Computed values

When platinum incorporated on the magnesium sublattice (PtMg) in ordered Mg₀.₂₅Zn₀.₇₅Se (space group P4̄3m) (ordered phase of the alloy) is calculated with HSE06, the zero-phonon line for hole capture in charge state -1 is 1.78 eV, the reorganisation energy λ for hole capture by a centre of charge -1 is 0.35 eV, the average phonon energy for hole capture in charge state -1 is 18 meV, the lower-bound Huang-Rhys factor for capture of a hole by the defect with charge -1 is 19.7, the classical barrier height Eb for nonradiative h⁺ capture at q = -1 is 1.43 eV and the emission peak energy for radiative hole capture in charge state -1 is 1.42 eV. When cadmium incorporated on the aluminum sublattice (CdAl) in ordered Ga₀.₂₅Al₀.₇₅P (space group P4̄3m) (ordered phase of the alloy) is calculated with DD-RSH-CAM (remark: not converged with the cell's size; this method missed its lab check on levels), the ZPL (e⁻ capture at q = 0) is 2.13 eV, the relaxation energy E_rel (electron capture, initial charge 0) is 0.23 eV, the mean phonon energy Eph for capture of an electron by the 0 charge state is 34 meV, the Huang–Rhys factor S (lower bound, electron capture, q = 0) is 6.7, the classical energy barrier to non-radiative electron capture by the defect in charge state 0 is 3.90 eV and the emission peak energy for radiative electron capture in charge state 0 is 1.90 eV. We ran r²SCAN with HSE06 band edges + a polaron self-interaction correction on calcium incorporated on the aluminum sublattice (CaAl) in rhombohedral perovskite AlLaO₃ (remark: this method missed its lab check on levels) and found that its ZPL (e⁻ capture at q = 0) is 4.40 eV, its relaxation energy E_rel (electron capture, initial charge 0) is 1.32 eV, its mean phonon energy Eph for capture of an electron by the 0 charge state is 61 meV, its Huang–Rhys factor S (lower bound, electron capture, q = 0) is 21.7, its classical energy barrier to non-radiative electron capture by the defect in charge state 0 is 1.80 eV and its emission FWHM at room temperature for electron capture in charge state 0 is 0.73 eV. When cerium incorporated on the zirconium sublattice (CeZr) in zircon-type ZrSiO₄ is calculated with r²SCAN with HSE06 band edges (remark: may be too deep; not checked against measurements), the zero-phonon line for hole capture in charge state -1 is 4.09 eV, the reorganisation energy λ for hole capture by a centre of charge -1 is 0.87 eV, the average phonon energy for hole capture in charge state -1 is 88 meV, the lower-bound Huang-Rhys factor for capture of a hole by the defect with charge -1 is 9.9, the classical barrier height Eb for nonradiative h⁺ capture at q = -1 is 2.97 eV and the full width at half maximum of the emission band at room temperature for hole capture at charge -1 is 0.67 eV. We ran r²SCAN with HSE06 band edges on cerium incorporated on the yttrium sublattice (CeY) in Al₃YN₄ (space group Cm) (ordered phase of the alloy) (remark: not checked against measurements) and found that its zero-phonon line for hole capture in charge state 0 is 2.49 eV, its reorganisation energy λ for hole capture by a centre of charge 0 is 0.47 eV, its average phonon energy for hole capture in charge state 0 is 83 meV, its lower-bound Huang-Rhys factor for capture of a hole by the defect with charge 0 is 5.6, its classical barrier height Eb for nonradiative h⁺ capture at q = 0 is 2.19 eV and its full width at half maximum of the emission band at room temperature for hole capture at charge 0 is 0.48 eV. We ran DD-RSH-CAM on Mn on Al's site in Al4Sb3As (space group P-43m) (an ordered alloy) (remark: not converged with the cell's size; this method missed its lab check on levels) and found that its ZPL (e⁻ capture at q = 0) is 1.32 eV, its relaxation energy E_rel (electron capture, initial charge 0) is 0.16 eV, its mean phonon energy Eph for capture of an electron by the 0 charge state is 28 meV, its Huang–Rhys factor S (lower bound, electron capture, q = 0) is 5.7, its classical energy barrier to non-radiative electron capture by the defect in charge state 0 is 2.07 eV and its emission peak energy for radiative electron capture in charge state 0 is 1.16 eV. When an interstitial iron atom (Feᵢ) in zincblende ZnS is calculated with r²SCAN with HSE06 band edges (remark: a lower state may be missing), the ZPL (e⁻ capture at q = +2) is 2.07 eV, the relaxation energy E_rel (electron capture, initial charge +2) is 0.44 eV, the mean phonon energy Eph for capture of an electron by the +2 charge state is 25 meV, the Huang–Rhys factor S (lower bound, electron capture, q = +2) is 17.5, the classical energy barrier to non-radiative electron capture by the defect in charge state +2 is 1.49 eV and the emission FWHM at room temperature for electron capture in charge state +2 is 0.37 eV. When interstitial Mg in Ga3AlP4 (space group P-43m) (an ordered alloy) is calculated with r²SCAN with HSE06 band edges (remark: a lower state may be missing), the zero-phonon line for hole capture in charge state 0 is 1.33 eV, the reorganisation energy λ for hole capture by a centre of charge 0 is 0.79 eV and the full width at half maximum of the emission band at room temperature for hole capture at charge 0 is 0.48 eV.